When LaLuTa2O8 [P2] is calculated with HSE06@PBE, the calculated energy gap is 5.9 eV.